First-principles data

| Crystal | Space group | System | Method | Remark | Magnetic moment per atom [μ_B/atom] |
|---|---|---|---|---|---|
| tetragonal Co2Al | I4/mcm | - | OFR2 | - | 0.9 |
| tetragonal OsO2Cl2 | I4/mmm | sheet, 1 ML | rVV10 | doubtful | 0.1 |
| (100)-oriented monoclinic Ca2CuF8 surface | C2/m | 4.4 Å slab | GGA-PBEsol | - | 0.1 |
| Co2Pt4Ni3 | C2/m | (001) surface, 12.8 Å film | r²SCAN | - | 0.9 |